monoclinic In$_{3}$GaAl$_{4}$ (Pm); PET-OMat-S (machine-learned potential) (remark: doubtful: the cell and its end members may not have kept one structure); excess enthalpy over a mechanical mixture of Pm GaAl and Pm InAl 2.561 meV per atom